DFT results

Compound, Symmetry, Theory, E_form [eV per atom]
LiCu₂B, Cmcm, r²SCAN+rVV10, 0.08
Ca2AsI, R-3m, r²SCAN+rVV10, -1.65